Cu<sub>4</sub>As (I4/m)
functional: PET-MAD-S 1.6 (machine-learned potential)
remark: without LO-TO splitting
top optical phonon: 196 cm⁻¹

InAl<sub>3</sub>P<sub>3</sub>As (R3m), neutral indium-site vacancy (V<sub>In</sub>), periodic cell with 32 atoms
functional: DFT-r2SCAN
remark: doubtful: the moment doesn't fit the electron count, so bands are partly filled on this k-mesh
net spin moment of the cell: 0.778 μB
largest spin moment on one atom: 0.443 μB

V2Mo3Cr4 (P-3m1)
functional: DFT-HSE06
calculated band gap: 0.00 eV

TaZn<sub>3</sub>(10-10) surface (P6<sub>3</sub>/mmc), film thickness 11.9 Å
functional: DFT-r2SCAN
mean distance to the nearest neighbour: 2.659 Å
distance between the film's outermost nuclei: 11.05 Å
shortest distance between two atoms: 2.616 Å

SrPdAl<sub>3</sub>(100) surface (I4mm), film thickness 6.5 Å
functional: DFT-HSE06
remark: doubtful
density of states within about 0.2 eV of the Fermi level: 0.376 states/eV per atom

Ca3SeC3 (P-6m2), (11-20) surface, 6.1 Å film
functional: TASK
electron affinity: 1.25 eV

MgSc5Pt4 (P4/mmm)
functional: mBEEF
remark: doubtful
density of states within about 0.2 eV of the Fermi level: 0.592 states/eV per atom

UCoP<sub>2</sub>(100) surface (P4/nmm), film thickness 5.5 Å
functional: DFT (LDA)
calculated band gap: 0.00 eV